Crystal	Case	Theory	Remark	Result
amorphous SiO2 with 4.1 OH per 100 Å² of surface	HfCl4 adsorbed on a full inhibitor layer of 1,3-dimethylimidazol-2-ylidene (bound by IMe + H* → C5H9N2*; 0.7 per nm²), supercell area of 1.45 nm²	transition-state theory on ωB97M-V//r2SCAN+rVV10	not checked against measurements; one patch of a glass that a learned potential made; the slab has a lower form; with estimated vibrations	Arrhenius desorption activation energy of the intact molecule at 250 °C 2.53 eV; log10(k_des/s⁻¹) for molecular desorption at 150 °C -12.1; log10(k_des/s⁻¹) for molecular desorption at 250 °C -6.4; log10(k_des/s⁻¹) for molecular desorption at 350 °C -2.5
lone niobium atom on a free-standing one-layer 1H-TaS2 membrane with one vacant S column (two S atoms missing)	at its adsorption site	rev-vdW-DF2	the same calculation in r2SCAN+rVV10 missed its lab check	absolute out-of-plane displacement from the sheet mid-plane 1.65 Å
O-covered Ir(111) (0.25 ML, fcc sites, 2×2)	C atom (bonded to H, C and 2 Co, and to Ir of the surface) of intact adsorbed dicobalt hexacarbonyl tert-butylacetylene, coverage = 0.98/nm2	r2SCAN ΔSCF on r2SCAN+rVV10 geometries	its lab check passed, but had no case like this; at best metastable, as a reacted form is lower	C 1s XPS peak position on a Fermi-referenced binding-energy scale calibrated with one measured line 284.36 eV
the gas-phase dissociative electron attachment e⁻ + ZrOCl2 → ZrCl2⁻ + O	-	B2GP-PLYP-D3(BJ)//ωB97X-D3(BJ)	not checked against measurements	thermodynamic threshold energy at 0 K 6.22 eV